[optB88-vdW//r2SCAN+rVV10] a-HfO2 (F coverage: 6.7 nm⁻²), reaction [C2H6N]* + MoCl5 → Cl* + [C2H6N]MoCl4 at a full inhibitor layer of (dimethylamino)trimethylsilane (bound by SiMe3(NMe2) + F* → C2H6N* + SiC3H9F; 2.5 per nm²), surface cell area 1.19 nm² (remark: not checked against measurements; in the adsorbed product the ligand only bridges to the surface; one patch of a glass that a learned potential made; other bonds change too; the slab has a lower form): reaction energy with the products still adsorbed, referenced to the separated reactants = -1.74 eV
[HSE06-D3(BJ)//r2SCAN+rVV10] α-cristobalite SiO2(101) slab terminated by single silanols at a coverage of 4.9 nm⁻², reaction Ru(tmm)(CO)3 → Ru(tmm)(CO)2* + CO (Ru(tmm)(CO)3 = tricarbonyl(trimethylenemethane)ruthenium), surface cell area 1.63 nm² (remark: not checked against measurements): reaction energy with the products still adsorbed, referenced to the separated reactants = 0.75 eV, reaction energy from the separated reactants to the separated products = 0.84 eV, ΔE_des (gaseous product) = 0.09 eV
[optB88-vdW//r2SCAN+rVV10] non-crystalline RuO2 skin on Ru(0001) carrying 3.8 OH groups per nm² (native oxide of ruthenium, modelled), reaction C4H9S* + H2 → BuSH + H* at a full inhibitor layer of butanethiol (bound by BuSH + OH* → C4H9S* + H2O; 3.8 per nm²), surface cell area 1.57 nm² (remark: r2SCAN+rVV10 missed its lab check on layers' densities and losses; its electronic state is in doubt; one patch of a glass that a learned potential made): ΔE, separated reactants → separated products, annealed surface = 1.49 eV
[optB88-vdW//r2SCAN+rVV10] pristine TiN(100), reaction C4H10O3P* + H2O → BuPO3H2 + OH* at a full inhibitor layer of butylphosphonic acid (bound by BuPO3H2 → PC4H10O3* + ½ H2; 5.6 per nm²), surface cell area 1.78 nm² (remark: r2SCAN+rVV10 missed its lab check on layers' densities and losses): reaction energy with the products still adsorbed, referenced to the separated reactants = 1.18 eV, reaction energy from the separated reactants to the separated products = 2.20 eV, ΔE_des (gaseous product) = 1.03 eV
[optB88-vdW//r2SCAN+rVV10] bare Cu(110), reaction [C6H5N]H* + Hf(NMe2)4 → [C6H5N]Hf(NMe2)3* + HNMe2 (Hf(NMe2)4 = tetrakis(dimethylamido)hafnium) at a full inhibitor layer of aniline (bound by aniline → C6H6N* + ½ H2; 3.7 per nm²), 1.08 nm² cell (remark: not checked against measurements): reaction energy with the products still adsorbed, referenced to the separated reactants = 0.38 eV
[r2SCAN+rVV10] (OH + H)/Si(100)-(2×1) (1 OH and 1 H per dimer, all OH on the same side of the row), reaction O-H* + HfCp(NMe2)3 → O-Hf(NMe2)3* + CpH (HfCp(NMe2)3 = (cyclopentadienyl)tris(dimethylamido)hafnium), surface cell area 1.18 nm² (remark: not checked against measurements): reaction energy with the products still adsorbed, referenced to the separated reactants = -0.68 eV, reaction energy from the separated reactants to the separated products = -0.59 eV, ΔE, separated reactants → separated products, annealed surface = -0.70 eV, ΔE_des (gaseous product) = 0.08 eV
[optB88-vdW//r2SCAN+rVV10] pristine Mo(110), reaction [C6H13S]* + MoO2Cl2 → Cl* + [C6H13S]MoO2Cl* at a full inhibitor layer of hexanethiol (bound by HexSH → C6H13S* + ½ H2; 5.9 per nm²), surface cell area 1.54 nm² (remark: not checked against measurements; other bonds change too): reaction energy with the products still adsorbed, referenced to the separated reactants = -2.24 eV, reaction energy from the separated reactants to the separated products = 1.21 eV
[ωB97M-V//r2SCAN+rVV10] amorphous Si3N4 with 4.3 NH2 and 4.3 NH per nm², carrying the product of N-H* + Ru(cymene)(chd) → N-Ru(cymene)(chd·H)*, reaction Ru(cymene)(chd·H)* + H2 → RuH(cymene)(chd·H)* + H* (with that H on an atom that held the fragment), 1.16 nm² cell (remark: not checked against measurements; its edge-sharing tetrahedra may be unusually reactive; one patch of a glass that a learned potential made; the reference surface relaxed to a lower form; the slab has a lower form; the surface rearranged as it relaxed): reaction energy with the products still adsorbed, referenced to the separated reactants = -0.08 eV
[r2SCAN+rVV10] pristine W(110), reaction C9H13O3Si* + H2O → SiPh(OMe)3 + OH* at a full inhibitor layer of trimethoxy(phenyl)silane (bound by SiPh(OMe)3 → SiC9H13O3* + ½ H2; 1.3 per nm²), surface cell area 1.48 nm² (remark: this method missed its lab check on layers' densities and losses; some of the layer's molecules broke further as it was packed): reaction energy with the products still adsorbed, referenced to the separated reactants = -1.57 eV, reaction energy from the separated reactants to the separated products = 2.13 eV, ΔE_des (gaseous product) = 3.71 eV
[rev-vdW-DF2//r2SCAN+rVV10] Ru(0001)-(2×2)-O (0.25 ML, hcp sites), reaction [C4H9S]* + MoO2Cl2 → Cl* + [C4H9S]MoO2Cl at a full inhibitor layer of butanethiol (bound by BuSH → C4H9S* + ½ H2; 5.7 per nm²), less one molecule per cell,, surface cell area 1.76 nm² (remark: not checked against measurements; the reference layer relaxed to a lower form): reaction energy with the products still adsorbed, referenced to the separated reactants = -0.16 eV, reaction energy from the separated reactants to the separated products = 1.16 eV
[r2SCAN+rVV10] pristine Rh(111), reaction [C6H6N]* + Ru(tmm)(CO)3 → [C6H6N]Ru(tmm)(CO)2* + CO (Ru(tmm)(CO)3 = tricarbonyl(trimethylenemethane)ruthenium) at a full inhibitor layer of aniline (bound by aniline → C6H6N* + ½ H2; 3.0 per nm²), less one molecule per cell,, surface cell area 0.99 nm² (remark: not checked against measurements; r2SCAN+rVV10's magnetism here may be an artefact): reaction energy with the products still adsorbed, referenced to the separated reactants = -1.65 eV, reaction energy from the separated reactants to the separated products = 0.21 eV
[HSE06-D3(BJ)//r2SCAN+rVV10] hydroxylated m-ZrO2(-111), bridging OH coverage 4.5 nm⁻², reaction [C2H5O]* + MoCl5 → Cl* + [C2H5O]MoCl4 at a full inhibitor layer of ethanol (bound by EtOH + OH* → C2H5O* + H2O; 4.5 per nm²), surface cell area 1.33 nm² (remark: not checked against measurements; in the adsorbed product the ligand only bridges to the surface): reaction energy with the products still adsorbed, referenced to the separated reactants = -2.37 eV